{"formula": "copper", "case": "under 6 GPa", "xc": "DFT-PBEsol", "bulk modulus [GPa]": 195, "measured": "Cu (Fm-3m) at ambient pressure: bulk modulus = 140 GPa (cold-drawn)"}